formula & space group & functional & enthalpy of formation [eV atom⁻¹] \\
\hline
Ba9Bi2AsO3 & P-3m1 & GGA-PBEsol & -1.58 \\